DFT results

A neutral molybdenum-on-aluminum antisite defect (Mo_Al) (site 2 of 4) in WMoCuAl9 [P312, no. 149] (supercell of 36 atoms) was studied in SOGGA11, where its density of states N(E) averaged over approximately E_F ± 0.4 eV equals 0.407 states/eV per atom.
Hg substituting for Al (site 2 of 3) in La2PtCu3Al4 [C222] (1 in 12) was studied in r²SCAN, where its density of states N(E) averaged over approximately E_F ± 0.4 eV equals 0.600 states/eV per atom.
Copper at the tin position (Cu_Sn) in MnCo2Sn [Fm-3m, no. 225] (1 of 8 replaced) was studied in r²SCAN, where its density of states N(E) averaged over approximately E_F ± 0.4 eV equals 0.596 states/eV per atom, its DOS spin polarization near E_F equals -10.59 %, its M_tot per cell equals 43.19 μB and its largest local magnetic moment (spin contribution) equals 3.498 μB.
Ca2LaFe3O9 [P-3m1, no. 164] was studied in GGA-PBEsol, where its density of states N(E) averaged over approximately E_F ± 0.4 eV equals 0.324 states/eV per atom, its DOS spin polarization near E_F equals -53.40 % and its largest local magnetic moment (spin contribution) equals 2.629 μB.